monoclinic Ge(TeO3)2 (P21/c, #14), neutral oxygen vacancy, Wyckoff position 4e at (0.27, 0.71, 0.59), O-rich limit | DFT (r2SCAN) | E_form: 3.25 eV